Computed values

Within PET-MAD-S 1.6 (machine-learned potential), In2SbAs (I-42d) (remark: doubtful: the cell and its end members may not have kept one structure) is found to have an excess enthalpy over a mechanical mixture of I4̄m2 InSb and I4̄m2 InAs of -9.731 meV atom⁻¹.